At the r²SCAN+rVV10 level, the reaction Ge-H* + MoCl5 → Ge-Cl* + MoHCl4 on Si0.5Ge0.5(100)-2×1 surface with one hydrogen atom bonded to each end of every dimer (supercell area of 1.22 nm²) (remark: one random arrangement of the alloy) shows a Ge-Cl distance at the transition state (a bond that the reaction forms) of 2.70 Å, a Mo-H distance at the transition state (a bond that the reaction forms) of 1.81 Å, a Ge-H distance at the transition state (a bond that the reaction breaks) of 1.70 Å and a lower bound on the transition state's imaginary frequency of 45 cm-1.

At the r²SCAN+rVV10 level, the reaction Ru(tmm)(CO)3 → Ru(tmm)(CO)2* + CO (Ru(tmm)(CO)3 = tricarbonyl(trimethylenemethane)ruthenium) at a full inhibitor layer of aniline (bound by aniline + OH* → C6H6N* + H2O; 2.7 per nm²) on amorphous MoO3 slab with a surface OH density of 4.1 per nm², modeling the native oxide on molybdenum (supercell area of 1.46 nm²) (remark: not checked against measurements; a structure isn't fully relaxed; one patch of a glass that a learned potential made) shows a reaction energy (from the separated reactants to the separated products) of 0.85 eV.

At the rev-vdW-DF2//r²SCAN+rVV10 level, the reaction MoCl5 → MoCl4* + Cl* at a full inhibitor layer of aniline (bound by aniline + OH* → C6H6N* + H2O; 3.3 per nm²), less one molecule per cell, on hydroxylated hexagonal La2O3(0001), with 10.0 OH per nm² (1.20 nm² cell) (remark: not checked against measurements; a surface atom is drawn up, over an unknown barrier; from a constrained structure, not a true saddle; other bonds change too; the slab has a lower form; the surface has many forms, and lower ones may exist) shows a transition-state energy (relative to the separated reactants) of -2.54 eV and a shift of the transition-state energy by the inhibitor (inhibited less uninhibited surface, each at its best site) of 1.11 eV.

According to transition-state theory on ωB97M-V//r²SCAN+rVV10, the reaction [C6H5O3P]H* + Hf(NMe2)4 → [C6H5O3P]Hf(NMe2)3* + HNMe2 (Hf(NMe2)4 = tetrakis(dimethylamido)hafnium) at a full inhibitor layer of phenylphosphonic acid (bound by PhPO3H2 + OH* → PC6H5O3* + H* + H2O; 3.3 per nm²), less one molecule per cell, on amorphous HfO2 surface with an OH density of 6.7 nm⁻² (1.19 nm² periodic slab, gas held at 10 Pa) (remark: not checked against measurements; an upper limit; one patch of a glass that a learned potential made; the reference layer relaxed to a lower form; with estimated vibrations) has a log10 of the reaction probability per collision (250 °C) of 0.0.

At the r²SCAN+rVV10 level, H2 adsorbed on TiN(111), with a full layer of O in the places of the next N, and H on one O in three, carrying the product of O-H* + MoCp2H2 → O-MoH(C5H5)2* + H2 (supercell area of 0.93 nm²) (remark: not checked against measurements; the precursor's own reaction is doubtful; the reference surface relaxed to a lower form) shows a molecular adsorption energy (negative if bound) of -0.12 eV.

At the r²SCAN+rVV10 level, Si2Cl6 adsorbed on a full inhibitor layer of aniline (bound by aniline → C6H6N* + ½ H2; 2.7 per nm²), less one molecule per cell, on bare W(110) surface (supercell area of 1.48 nm²) (remark: not checked against measurements) shows a molecular adsorption energy (negative if bound) of -0.81 eV.

At the HSE06-D3(BJ)//r²SCAN+rVV10 level, bis(ethylcyclopentadienyl)ruthenium adsorbed on a full inhibitor layer of 3-hexyne (bound by hexyne + H* → C6H11*; 2.8 per nm²) on OH-covered Cu2O(100) (5.6 bridging OH per nm²), a model for native Cu oxide (supercell area of 1.43 nm²) (remark: not checked against measurements) shows a molecular adsorption energy (negative if bound) of -0.75 eV.

At the transition-state theory on r²SCAN+rVV10 level, the reaction MoO2Cl2 → MoOCl2* + O* at a full inhibitor layer of hexanethiol (bound by HexSH → C6H13S* + ½ H2; 5.9 per nm²), less one molecule per cell, on bare Mo(110) surface (1.54 nm² periodic slab, gas held at 10 Pa) (remark: not checked against measurements; from a constrained structure, not a true saddle; the adsorbed precursor is ionized, so this holds only at about one per cell; the inhibitors move aside, over an unknown barrier; the reference layer relaxed to a lower form; the top may be a constrained point on the way into the layer; with estimated vibrations) shows a Arrhenius activation energy of the reaction from the adsorbed state (400 °C) of 0.56 eV, a log10 of the prefactor of the reaction from the adsorbed state in s⁻¹ (400 °C) of 12.2 and a log10 of the rate constant of the reaction from the adsorbed state in s⁻¹ (400 °C) of 8.0.